Simulation summary

We ran ωB97M-V//ωB97X-D3(BJ) on the gas-phase electron-impact dissociative ionization Mo(C2H4)(CO)2 + e⁻ → CO⁺ + Mo(C2H4)(CO) + 2e⁻ (remark: not checked against measurements; a ground state's spin is unsure) and found that its thermochemical threshold Eth(0 K) is 16.16 eV.